Simulation summary

According to r2SCAN+rVV10, tetragonal BaPdC<sub>2</sub> [P4<sub>1</sub>, no. 76] has a calculated band gap of 1.24 eV.
According to hybrid DFT (HSE06), orthorhombic CoAsTe [Pmn2<sub>1</sub>, no. 31] has a calculated band gap of 0.00 eV.
At the r2SCAN+rVV10 level, LaBiOSe2 [R-3m] shows a calculated band gap of 1.41 eV.
At the hybrid DFT (HSE06) level, rhombohedral Nd<sub>4</sub>Ti<sub>3</sub>O<sub>12</sub> [R-3, no. 148] (remark: 4f levels left out) shows a calculated band gap of 4.57 eV.
According to DFT (r2SCAN), rhombohedral ordered SnSb<sub>0.5</sub>As<sub>0.5</sub> [R-3m, no. 166] has a calculated band gap of 0.00 eV.
According to hybrid DFT (HSE06), monoclinic ordered Cd<sub>0.5</sub>Zn<sub>0.5</sub>Sb [P2<sub>1</sub>/c, no. 14] has a calculated band gap of 0.46 eV.
At the r2SCAN+rVV10 level, Ag8Os13Te26 [C2/m] shows a calculated band gap of 0.00 eV.
At the hybrid DFT (HSE06) level, monoclinic Sr<sub>2</sub>PbSnO<sub>6</sub> [P2<sub>1</sub>/c, no. 14] shows a calculated band gap of 2.38 eV.
At the hybrid DFT (HSE06) level, rhombohedral AgBiTi<sub>2</sub>O<sub>6</sub> [R3, no. 146] shows a calculated band gap of 3.49 eV.
At the r2SCAN+rVV10 level, cubic Pm<sub>3</sub>S<sub>4</sub> [I-43d, no. 220] (no spin) (remark: 4f levels left out) shows a calculated band gap of 0.00 eV.
At the HSE06+D3 level, rhombohedral MgGa<sub>2</sub>Te<sub>4</sub> [R-3m, no. 166] shows a calculated band gap of 0.78 eV.
According to DD-r2SCANH, cubic BeCo<sub>2</sub>O<sub>4</sub> [Fd-3m, no. 227] has a calculated band gap of 4.08 eV.